Computed values

## τ-MnAl (P4/mmm), Fe substituting for Al, 1 in 16
PBEsol+DMFT results
long-time d-shell moment in the paramagnet (maximum over sites): 2.557 μB
maximum short-time (τ = 0) d-shell moment: 2.970 μB

## LaIr4B4 (P4_2/n, no. 86), neutral interstitial hydrogen, simulation box of 36 atoms
HISS results
density of states N(E) averaged over approximately EF ± 0.4 eV: 0.196 states/eV per atom

## Hf4Mn2Fe3Co3 (P-1, no. 2)
DFT-r2SCAN results
density of states N(E) averaged over approximately EF ± 0.4 eV: 0.541 states/eV per atom
spin polarisation in the vicinity of the Fermi level: -13.48 %
largest on-site spin moment: 2.960 μB

## ordered Zr0.5Ti0.5WSi4 (C222, no. 21), neutral zirconium antisite on the tungsten site, simulation box of 24 atoms
DFT-r2SCAN results
density of states N(E) averaged over approximately EF ± 0.4 eV: 0.293 states/eV per atom

## hafnium oxide (HfO2) (Pmn2_1, no. 31), (100) surface plane, slab thickness = 3.4 Å
DFT-PBEsol results
IP: 7.24 eV

## Ti3TaRu3Co (P4mm, no. 99)
DFT-PBEsol results
density of states N(E) averaged over approximately EF ± 0.4 eV: 0.592 states/eV per atom
spin polarisation in the vicinity of the Fermi level: 11.10 %
largest on-site spin moment: 1.229 μB

## InAl2C (P6_3/mmc, no. 194)
DFT (LDA) results
remark: doubtful: it includes the strain energy of another functional's geometry
E_f: -0.02 eV per atom

## Ca2H3F (Pmc21)
DFT-HSE06 results
enthalpy of mixing ΔH_mix from the Pnma end members CaF2 and CaH2: 16.99 meV/atom

## CdCl2-type cadmium bromide, freestanding sheet, 2L
r²SCAN+D3(BJ) results
IP: 7.58 eV

## Cs4Sb2O5 (Cm, no. 8), neutral antimony vacancy defect (site 2 of 2), simulation box of 44 atoms
DFT-HSE06 results
calculated HOMO-LUMO gap: 0.688 eV
net spin magnetic moment per cell: 1 μB
largest on-site spin moment: 0.894 μB

## HfZrTi2Se8 (C2/m)
r²SCAN+D3(BJ) results
remark: doubtful: the gap is so narrow that the bands may be crossed or inverted
calculated lowest direct bandgap: 0.045 eV

## CaRuO4 (I4_1, no. 80), neutral interstitial copper, 24-atom cell, chemical potentials of the pure elements
DFT-HSE06 results
E_form: 0.33 eV

## Ti4O5 (I4/m, no. 87)
DFT-PBEsol results
density of states N(E) averaged over approximately EF ± 0.4 eV: 0.483 states/eV per atom

## Ga3B2NP4 (R3m, no. 160)
DFT-HSE06 results
calculated lowest direct bandgap: 0.436 eV
hole effective mass (harmonic mean over directions): 0.304 m0

## MnAu2Ag (I-4m2, no. 119)
PBEsol+SOC results
density of states N(E) averaged over approximately EF ± 0.2 eV: 0.379 states/eV per atom
largest on-site spin moment: 4.004 μB
magnitude of the largest atomic orbital magnetic moment: 0.034 μB

## Li2TiF6 (P42/mnm), O substituting for F (site 1 of 2), 4.17% O
vdW-DF-cx results
net spin magnetic moment per cell: 1 μB
largest on-site spin moment: 0.911 μB

## Zr4TiZn (Cmmm)
DFT-r2SCAN results
E_f: -0.03 eV per atom

## Pb2HfSnO6 (R3, no. 146), neutral lead vacancy defect (site 1 of 2), 30-atom cell, chemical potentials of the pure elements
TM results
E_form: 4.48 eV

## In8PoS7Se4 (P1), middle pair
DFT-HSE06 results
shortest Po···Po pair distance d_min: 4.325 Å

## SrLa4Se5 (I4/mmm), (001) surface, 15.1 Å film
vdW-DF3-opt1 results
calculated band gap Eg: 0.00 eV

## Y5Pd4Ga (P4/mmm, no. 123)
DFT-PBEsol results
remark: without LO-TO splitting
highest optical phonon frequency at Γ: 187 cm-1

## Au5InGe (P4/mmm, no. 123), tin substituting for indium, site fraction 1/4
DFT-PBEsol results
density of states N(E) averaged over approximately EF ± 0.4 eV: 0.325 states/eV per atom

## ZnAl6SnN8 (P-42m, no. 111)
DFT-r2SCAN results
unit-cell parameter a: 4.487 Å
unit-cell parameter c: 8.859 Å

## ordered Mn4OsSi0.5Ge0.5 (C2/m, no. 12)
PBEsol+DMFT results
long-time d-shell moment in the paramagnet (maximum over sites): 3.127 μB
maximum short-time (τ = 0) d-shell moment: 3.398 μB